- CsRb2CaBr5 (Immm): r2SCAN+rVV10 5p-projected electron count per Cs site in the occupied bands 6.0, DOS-weighted average of E − E_VBM over occupied Cs 5p states -6.86 eV, 4p-projected electron count per Rb site in the occupied bands 6.0, DOS-weighted average of E − E_VBM over occupied Rb 4p states -9.22 eV, 4p-projected electron count per Br site in the occupied bands 5.8, DOS-weighted average of E − E_VBM over occupied Br 4p states -0.99 eV
- PdHfTe2 (P21/c): r2SCAN+rVV10 4d-projected electron count per Pd site in the occupied bands 9.2, DOS-weighted average of E − E_VBM over occupied Pd 4d states -3.55 eV, 5d-projected electron count per Hf site in the occupied bands 2.9, DOS-weighted average of E − E_VBM over occupied Hf 5d states -3.01 eV, 5s-projected electron count per Te site in the occupied bands 1.8, DOS-weighted average of E − E_VBM over occupied Te 5s states -11.35 eV